Simulation summary

According to r2SCAN meta-GGA, Ba2Rh4InSb3 in P-4m2 has an electrons per atom (filled shells, Ba 5p) of 6.0, a band centre from the Fermi level (filled shells, Ba 5p) of -13.31 eV, an electrons per atom (filled shells, Rh 4d) of 8.6, a band centre from the Fermi level (filled shells, Rh 4d) of -2.29 eV, an electrons per atom (filled shells, In 5s) of 1.3 and a band centre from the Fermi level (filled shells, In 5s) of -5.76 eV.

At the r2SCAN meta-GGA level, K2B6H6 in Fm-3m shows an electrons per atom (filled shells, K 3p) of 6.0, a band centre from the valence band top (filled shells, K 3p) of -12.31 eV, an electrons per atom (filled shells, B 2p) of 2.6, a band centre from the valence band top (filled shells, B 2p) of -2.30 eV, an electrons per atom (filled shells, H 1s) of 1.0 and a band centre from the valence band top (filled shells, H 1s) of -3.70 eV.

At the r2SCAN+rVV10 level, triclinic C10H6N6O3 in P-1, #2 shows an electrons per atom (filled shells, N 2p) of 2.7 and a band centre from the valence band top (filled shells, N 2p) of -5.49 eV.

At the r2SCAN+rVV10 level, triclinic C16H13BrO4 in P-1, #2 shows an electrons per atom (filled shells, C 2p) of 2.7, a band centre from the valence band top (filled shells, C 2p) of -5.07 eV, an electrons per atom (filled shells, H 1s) of 0.7, a band centre from the valence band top (filled shells, H 1s) of -5.69 eV, an electrons per atom (filled shells, O 2p) of 4.4 and a band centre from the valence band top (filled shells, O 2p) of -4.02 eV.

According to r2SCAN+rVV10, orthorhombic SiH4Te in Amm2, #38 has an electrons per atom (filled shells, Si 3p) of 2.4, an electrons per atom (filled shells, H 1s) of 1.0, a band centre from the valence band top (filled shells, H 1s) of -4.99 eV, an electrons per atom (filled shells, Te 5s) of 1.8, a band centre from the valence band top (filled shells, Te 5s) of -10.31 eV and an electrons per atom (filled shells, Te 5p) of 4.3.

At the r2SCAN meta-GGA level, CrSn3(PO4)6 in R3 shows an electrons per atom (filled shells, Cr 3d) of 4.0, a band centre from the valence band top (filled shells, Cr 3d) of -4.27 eV, an electrons per atom (filled shells, Sn 5s) of 0.6, a band centre from the valence band top (filled shells, Sn 5s) of -8.40 eV, an electrons per atom (filled shells, Sn 5p) of 0.9 and a band centre from the valence band top (filled shells, Sn 5p) of -5.69 eV.

According to r2SCAN meta-GGA, tetragonal Rh4TiSr2As3 in P-4m2, #115 has an electrons per atom (filled shells, Ti 3d) of 2.8, a band centre from the Fermi level (filled shells, Ti 3d) of -2.20 eV, an electrons per atom (filled shells, Rh 4d) of 8.5, a band centre from the Fermi level (filled shells, Rh 4d) of -2.85 eV, an electrons per atom (filled shells, As 4s) of 1.6 and a band centre from the Fermi level (filled shells, As 4s) of -11.93 eV.

According to r2SCAN+rVV10, orthorhombic LaO4N in Pcca, #54 has an electrons per atom (filled shells, La 5d) of 1.1, a band centre from the valence band top (filled shells, La 5d) of -2.12 eV, an electrons per atom (filled shells, La 4f) of 0.2, a band centre from the valence band top (filled shells, La 4f) of -1.09 eV, an electrons per atom (filled shells, N 2p) of 1.8 and a band centre from the valence band top (filled shells, N 2p) of -8.16 eV.

At the r2SCAN+rVV10 level, trigonal HfUPbS6 in P-31c, #163 shows an electrons per atom (filled shells, Hf 5d) of 2.6, an electrons per atom (filled shells, S 3p) of 4.4 and a band centre from the valence band top (filled shells, S 3p) of -2.60 eV.

At the r2SCAN+rVV10 level, monoclinic C6H8Cl4N4Pt in C2/c, #15 shows an electrons per atom (filled shells, H 1s) of 0.6, a band centre from the valence band top (filled shells, H 1s) of -6.76 eV, an electrons per atom (filled shells, Cl 3p) of 5.4 and a band centre from the valence band top (filled shells, Cl 3p) of -1.71 eV.

According to r2SCAN meta-GGA, tetragonal InRh5Ta4 in P4/mmm, #123 has an electrons per atom (filled shells, Ta 5d) of 3.8, a band centre from the Fermi level (filled shells, Ta 5d) of -2.72 eV, an electrons per atom (filled shells, Rh 4d) of 8.3, a band centre from the Fermi level (filled shells, Rh 4d) of -3.07 eV, an electrons per atom (filled shells, In 5s) of 1.0 and a band centre from the Fermi level (filled shells, In 5s) of -6.85 eV.

According to r2SCAN meta-GGA, hexagonal Fe2Ge in P-62m, #189 has an electrons per atom (filled shells, Fe 3d) of 6.9, a band centre from the Fermi level (filled shells, Fe 3d) of -2.81 eV, an electrons per atom (filled shells, Ge 4s) of 1.4, a band centre from the Fermi level (filled shells, Ge 4s) of -10.16 eV, an electrons per atom (filled shells, Ge 4p) of 3.2 and a band centre from the Fermi level (filled shells, Ge 4p) of -4.69 eV.

At the r2SCAN meta-GGA level, orthorhombic Ga2CuIr in Cmme, #67 shows an electrons per atom (filled shells, Ga 4p) of 2.3 and a band centre from the Fermi level (filled shells, Ga 4p) of -5.25 eV.

At the r2SCAN+U level, tetragonal CrCuTeO6 in P4_2nm, #102 shows an electrons per atom (filled shells, Cu 3d) of 8.9, a band centre from the Fermi level (filled shells, Cu 3d) of -5.27 eV, an electrons per atom (filled shells, Cr 3d) of 4.0, a band centre from the Fermi level (filled shells, Cr 3d) of -2.67 eV, an electrons per atom (filled shells, Te 5s) of 0.7 and a band centre from the Fermi level (filled shells, Te 5s) of -10.68 eV.

At the r2SCAN+U level, orthorhombic NaV3P3O12 in Ima2, #46 shows an electrons per atom (filled shells, V 3d) of 3.2, a band centre from the valence band top (filled shells, V 3d) of -2.56 eV, an electrons per atom (filled shells, P 3p) of 1.0, a band centre from the valence band top (filled shells, P 3p) of -7.96 eV, an electrons per atom (filled shells, O 2p) of 5.0 and a band centre from the valence band top (filled shells, O 2p) of -5.74 eV.

At the r2SCAN meta-GGA level, tetragonal Zn7IrSr2 in P-4m2, #115 shows an electrons per atom (filled shells, Ir 5d) of 8.7, a band centre from the Fermi level (filled shells, Ir 5d) of -2.12 eV, an electrons per atom (filled shells, Zn 3d) of 10 and a band centre from the Fermi level (filled shells, Zn 3d) of -7.37 eV.